| crystal | system | functional | remark | energy relative to AbA BaB stacking [meV per unit cell] | interlayer spacing between the facing atomic planes [Å] |
|---|---|---|---|---|---|
| bilayer of H-WSeTe (Te-W-Se from the bottom) on H-WSeTe (Se-W-Te from the bottom) in AbA CbC stacking | registry given bottom first, anions in caps | optB86b-vdW | not checked against measurements; sensitive to the choice of valence shells | 51.92 | 3.762 |
| a bilayer of H-MoSTe (S-Mo-Te from the bottom) on H-MoSTe (Te-Mo-S from the bottom) midway between AbA BaB and AbA CbC stacking | sites lettered from the bottom, anions in capitals | rev-vdW-DF2 | not checked against measurements; sensitive to the choice of valence shells | 11.99 | 3.051 |
| bilayer of H-MoSeTe (Te-Mo-Se from the bottom) on H-MoSeTe (Se-Mo-Te from the bottom) with its upper layer shifted 5/12 of the cell's long diagonal from AbA AcA stacking | sites lettered from the bottom, anions in capitals, AbA BaB is at 1/3 | r²SCAN+rVV10 | not checked against measurements | 14.61 | 3.684 |